{"formula": "Ga in place of Si at the interface of NiSi2(111) on Si(111), type B", "case": "1.95×10¹⁴ per cm²", "xc": "r²SCAN", "remark": "an idealized interface; this method failed its lab check", "electron barrier [eV]": 0.73, "hole barrier [eV]": 0.05}
{"formula": "C in place of Si at the interface of Y3Si5(0001) on Si(111)", "case": "1.3×10¹⁴ per cm²", "xc": "r²SCAN", "remark": "another sort of site lies lower; an idealized interface; this method failed its lab check", "electron barrier [eV]": 0.13, "hole barrier [eV]": 0.65}
{"formula": "Ni_Co at the 7-fold CoSi₂(001)/Si(001) interface", "case": "1.69×10¹⁴ atoms/cm²", "xc": "HSE06", "remark": "an idealized interface; the same calculation in r2SCAN failed its lab check", "electron barrier [eV]": 0.66, "hole barrier [eV]": 0.49}
{"formula": "cubic TaC(100)/monoclinic Ba₃As₁₄(001) interface", "xc": "r2SCAN+rVV10 with HSE06 band edges", "remark": "this method failed a lab check: a barrier's change between two metals on one substrate", "electron barrier [eV]": 0.99, "hole barrier [eV]": 0.77}